Simulation summary

Calculations on Sc₂O₂Se (P6₃/mmc) with r2SCAN yield a theoretical band gap E_g of 1.5 eV.
With r2SCAN+rVV10, we obtain for GdFe(NH₂)₆ (P1̄) (remark: the magnetic order is undecided) a total magnetic moment per atom of 0.1 μB per atom.